1. amorphous Ga$_2$O$_3$, Ga atom (bonded to 5 O at 1.82 to 2.21 Å), undefected host, quenched structure no. 7: r²SCAN with semicore states (remark: such values missed their lab check; a learned potential made the glass; the sign means little, as η is near 1) ⁷¹Ga NMR quadrupolar coupling parameter C_Q 17.0 MHz
2. Zr-doped layered hexagonal AlN with charge-compensating cation vacancies (Zr on 6.25%, vacancies on 2.08% of cation sites), layers held flat, Al$_{44}$Zr$_3$N$_{48}$ SQS supercell, one configuration, coherent with wurtzite (0001) at -1% biaxial strain: r²SCAN+rVV10 (remark: not checked against measurements) relative energy with respect to the wurtzite film 397.5 meV per formula unit
3. gas-phase protolysis SiH(N(CH3)2)3 + HI → SiI(N(CH3)2)3 + H2: transition-state theory with Eckart tunneling on PW6B95-D3(BJ)//ωB97X-D3(BJ) (remark: the same calculation in ωB97M-V missed its lab check on rates; a far lower saddle may exist) log₁₀[k$_∞$(100 °C)/(cm³ molec⁻¹ s⁻¹)] -27.9, log₁₀[k$_∞$(200 °C)/(cm³ molec⁻¹ s⁻¹)] -24.9, log₁₀[k$_∞$(300 °C)/(cm³ molec⁻¹ s⁻¹)] -23.0, log₁₀[k$_∞$(400 °C)/(cm³ molec⁻¹ s⁻¹)] -21.6
4. interstitial H near the interface of Al2O3 on In0.5Ga0.5As(110), 8.0 Å into the In0.5Ga0.5As from interface 2, the lower (110) face of In0.5Ga0.5As against Al2O3, bonded to 1 As at charge +1, bonded to 1 Ga at charge -1: r²SCAN (remark: one site in one model; shallow levels aren't counted) stable charge state across the In$_{0.5}$Ga$_{0.5}$As band gap 1 e
5. Si(OH)$_3$–Ge(SiH$_3$)$_3$ + H2O (aqueous Si–Ge cleavage, SiGe cluster model), 3 additional explicit water molecules, pure water, associative mechanism: LC-ωPBE-D3(BJ)/SMD//B3LYP-D4 (remark: this method missed its lab check; ωB97M-V's barriers for Ge and SiGe are far above those from measured etch rates) activation free energy at 25 °C (largest rise from the reactants or any earlier minimum) 69.0 kJ/mol, common logarithm of the transition-state theory (TST) rate per bond per second in pure water at 25 °C 0.7
6. gallium(III) antimonide-I, $\mathrm{Na_{i}}$, most stable configuration on the diffusion path: r²SCAN (remark: not checked against measurements) isotropic elastic dipole in charge state +1 with the Fermi level at the VBM (positive for lattice expansion) 6.1 eV
7. Si3Ge (P-4m2) with V on 2.08% of the Si sites (7.5×10²⁰ cm⁻³), ordered alloy, periodic array of neutral dopants, site beside 2 Si and 2 Ge, at the undoped r2SCAN lattice, site symmetry mm2, no spin-orbit coupling: HSE06 on r²SCAN geometries (remark: not checked against measurements; another form is close in energy, and other methods may prefer it; other states lie between the host-like edges) calculated change in the gap between the host-like VBM and CBM on doping 0.227 eV, calculated gap between occupied and unoccupied bands of the doped supercell at the sampled k-points 0.818 eV
8. elementary step CH$_2$C(O)CHCC* → CHC(O)CHCC* + H* at the Al/Ru-terminated (110) surface of RuAl: RPBE//rev-vdW-DF2 (remark: not checked against measurements) energy change of the surface reaction, each species adsorbed on its own 0.20 eV
9. diamond-cubic germanium (Fd$\bar{3}$m), nearest-neighbor $\mathrm{In_{Ge}}$–$\mathrm{P_{Ge}}$ pair, at the measured lattice, charge 0, atom: P with 3 Ge at 2.39 Å and 1 In at 2.56 Å, part of the defect: HSE06 ΔSCF on r²SCAN geometries (remark: such values missed their lab check, which had only other elements; one k-point can split like atoms by about 0.3 eV) P 2p core-level shift with respect to P_Ge in the +1 charge state -0.62 eV
10. solid Sr(diglyme)(C2H12B2N)2 (C2H12B2N has SMILES [BH3-][N+]([BH3-])(C)C), Pnma molecular solid, Z = 4, packing assumed isostructural with the Ca analogue (hypothetical): rev-vdW-DF2 (remark: this method missed its lab check on differences between like compounds; this functional's sublimation energies depend on the pseudopotentials) E$_{sub}$ (no ZPE or thermal corrections) 151.3 kJ/mol, heat of sublimation at 298 K (approximated as static energy − 2RT) 146.4 kJ/mol, negative of the intermolecular lattice energy 160.0 kJ/mol, energy change on relaxing an isolated molecule from its crystal geometry -8.7 kJ/mol
11. Ga dangling bond with two As and one O back-bond near the Al$_2$O$_3$/Ga-terminated GaAs(001) interface, 0.8 Å into the GaAs from interface 1, the upper cation-terminated (001) face of GaAs against Al2O3, total charge 0, reaction: among the atoms of Ga-H + H′2, a step that breaks Al-H and H-H and forms Ga-H and H-H: HISS (remark: one path at one site in one model; a more direct path may be much lower; the start was held apart, and is no minimum; a doubtful saddle; no saddle lies above both ends; not checked against measurements) barrier for the forward reaction 0.00 eV
12. clean (001)-oriented monoclinic HfO$_2$ surface, F atom (bonded to 2 Hf of the surface) of reacted MoF6 (split into F4Mo (on Hf and O) and 2 × F (on Hf)), surface concentration Γ = 0.95 nm⁻²: r²SCAN ΔSCF on r²SCAN+rVV10 geometries (remark: not checked against measurements; the surface is metastable, as it has a lower form; other products may be lower) F 1s binding energy minus that of F bonded to Mo in gaseous MoF$_6$ -2.90 eV, initial-state term of ΔE$_B$(F 1s) relative to F attached to Mo in MoF$_6$ gas -2.04 eV, F 1s BE shift due to final-state effects, referenced to F bound to Mo in MoF$_6$ vapor -0.86 eV
13. polar orthorhombic (Pca21) ZrO$_2$ with Se on 1.56% of the anion sites, stress: 0, cell: Zr$_{32}$O$_{63}$Se, polarization switching: homogeneous, path: via tetragonal: r²SCAN+rVV10 (remark: not checked against measurements; the tetragonal structure is distorted) transition-state energy for polarization switching, relative to the initial polar state 57.0 meV per formula unit, energy offset of the reversed-polarization state from the starting state, without dopant migration 0.0 meV per formula unit, ferroelectric polarization P$_s$ along c, half of the total reversal 2P_s 56.2 μC cm⁻²
14. a Si dangling bond (backed by two Si and one O) near the interface of Al2O3 on Si(001), 0.6 Å into the Si from interface 2, the lower (001) face of Si against Al2O3, total charge 0, reaction: Si• + H2 → Si-H + H: RPBE (remark: one path at one site in one model; the same calculation in HSE06 missed its lab check) total-energy change from separated reactants to separated products 1.30 eV
15. single He atom inserted into amorphous Ti$_{35}$Al$_{15}$N$_{50}$, ensemble average over cells, no zero-point contribution: RPBE on rescaled r²SCAN geometries (remark: not checked against measurements; the glass itself settled at a site, which makes this unsure; leaves out a cell with no converged saddle; for H in metallic glasses such barriers are mostly above the measured ones; a learned potential made the glass) diffusion barrier 1.93 eV
16. amorphous In-Ga-O with In:Ga = 1:5, O atom (bonded to 3 Ga; 2.86 Å from the defect) at an O vacancy holding one H (charge -1; as H on metal; the missing O was bonded to 3 Ga; nearest metals Ga at 1.4 Å, Ga at 1.9 Å, Ga at 2.0 Å, Ga at 3.2 Å and Ga at 3.5 Å): HSE06 on r²SCAN geometries (remark: such values missed their lab check; a learned potential made the glass; metals trap two of the electrons, and in HSE06 such forms are almost never as stable as charge +1) electric quadrupole coupling constant C_Q of the O-17 nucleus 5.41 MHz
17. elementary step SiH$_3$SiHSiH$_2$* → SiH$_2$SiH* + SiH$_3$* on CoSi$_2$(110) with mixed Co/Si termination: rev-vdW-DF2 (remark: the saddle is mainly another motion than the bond's breaking) stretched Si–Si distance of the dissociating bond in the transition state 2.40 angstrom, rigid-slab imaginary frequency at the first-order saddle point, given as a positive number 41 1/cm, net charge on the adsorbate at the saddle point (Bader partitioning) 0.04 e, ZPE correction to the forward barrier -0.03 eV
18. amorphous In-Ga-Zn oxide (In:Ga:Zn = 3:1:1), O atom (bonded to 1 In and 2 Ga; 2.79 Å from the defect) at an O vacancy holding one H (charge +1; as H on metal; the missing O was bonded to 2 In and 1 Ga; nearest metals Ga at 1.8 Å, In at 2.1 Å, In at 2.6 Å, In at 3.2 Å and In at 3.7 Å): r²SCAN (remark: not checked against measurements; a learned potential made the glass; without the cell's charged background, about 0.2 eV higher per unit of positive charge; with the core hole its sign may differ) O 1s binding energy shift without final-state effects, relative to the O average in the defect-free film -0.24 eV, initial-state O 1s core-level binding energy shift relative to the same atom in the defect-free structure 0.10 eV
19. cubic scandium(III) oxide (Ia$\bar{3}$), nearest-neighbor $\mathrm{F_{O}}$–$\mathrm{N_{O}}$ pair, charge 0, atom: N with 4 Sc at 2.03 to 2.10 Å, part of the defect: HSE06 ΔSCF on r²SCAN geometries (remark: such values missed their lab check) N 1s core-level shift with respect to N_O in the -1 charge state 0.38 eV
20. bare RuO2(110), ordered monolayer of the alcohol C4H10O (R-OH → RO* + H*, R = butyl, H* on a surface anion), 5.1 molecules per nm², 2 per cell: rev-vdW-DF2 (remark: not checked against measurements; r2SCAN+rVV10's magnetism here may be an artefact; protons moved, so the layer isn't quite the equation's product; without spin, though the layer may be magnetic) grafting energy per molecule from the vapour onto the ungrafted surface (favourable when negative) -1.75 eV, area-normalized reaction energy with respect to the uncoated substrate and the vapor (negative values favorable) -8.9 eV/nm²
21. Si(100)-(2×1), with one H on each dimer atom, reaction Si-H* + B(OEt)3 → Si-B(OEt)2* + EtOH (ligand exchange on a hydrogen-ended surface), 1.18 nm² cell: r²SCAN+rVV10 product bond length r(B–Si) for the newly formed bond 2.05 angstrom
22. single interstitial Y atom in a-In$_2$O$_3$, charge state q = +3, lowest-energy site per supercell, averaged over supercells: r²SCAN (remark: a learned potential made the glass) Bader partial charge of yttrium 2.25 e, total magnetization 0.0 μB
23. Si$_{0.5}$Ge$_{0.5}$(100)-p(2×2) (clean, buckled dimers), one impact of a neutral 50 eV Ar atom, incidence: normal, impact parameters: 0.80 Å (first-layer Ge) and 1.81 Å (Ge, 1.5 Å deep), slab temperature: 0 K, depth origin: topmost host atom, positive downward: r²SCAN molecular dynamics (remark: one trajectory, not a mean) total kinetic energy of the slab atoms after 0.8 fs 0.00 eV, total kinetic energy of the slab atoms after 5 fs 0.00 eV, total kinetic energy of the slab atoms after 9.2 fs 0.00 eV, total kinetic energy of the slab atoms after 13.5 fs 0.05 eV, total kinetic energy of the slab atoms after 18 fs 1.47 eV, total kinetic energy of the slab atoms after 20.2 fs 5.96 eV
24. alpha-aluminium oxide, $\mathrm{Os_{Al}}$, charge -2, spin 1/2, about C1 symmetry, nucleus: O with 4 Al at 1.84 to 2.05 Å, 4.78 Å from the atom with the most spin: r²SCAN on HSE06 geometries (remark: this charge is never the stable one) ¹⁷O quadrupole coupling constant 3.71 MHz, N↑ − N↓ in the atom's Voronoi cell 0.009 electrons